DFT results

ScGe2 [Cmcm], Ga substituting for Ge (next to 2 Ge and 6 Sc), 1 in 36 / PET-OMat-S (machine-learned potential) / substitution energy: 0.31 eV
Ge1 O3 Sn1 [R3̄] / LAK / onset of strong absorption (10 per μm): 3.567 eV / reflectance at 589 nm: 13.00 % / refractive index at 589 nm: 2.127 / extinction coefficient at 589 nm: 0.000 / refractive index at 193 nm: 1.756 / extinction coefficient at 193 nm: 0.720
LaPd4Al3 [C2/m] / DFT (r2SCAN) / volume: 17.7 Å³ per atom
ordered InP₀.₄As₀.₆ [C2], Te incorporated on the P sublattice, substituted fraction x = 1/6 / hybrid DFT (HSE06) (remark: doubtful: it includes the strain energy of another functional's geometry) / substitution energy: 0.76 eV
ordered In₀.₅Ga₀.₅Se [Pmma] / r2SCAN+D4 / electron effective mass: 0.14 electron masses
(112̄0) Co2 Cu3 Ni1 surface [P3m1], thickness t = 4.9 Å / DFT (PBEsol) / surface energy: 2.35 J/m²
(100) Al2 Sn2 Sr3 surface [Immm], thickness t = 4.5 Å / DFT (PBEsol) / density of states within about 0.2 eV of the Fermi level: 1.228 states/eV per atom
As1 Sc1 Se1 Y1 [R3m], neutral As vacancy, vs. pure elements, 28 atoms/cell / rVV10 (remark: doubtful: it includes the strain energy of another functional's geometry) / formation energy: 3.53 eV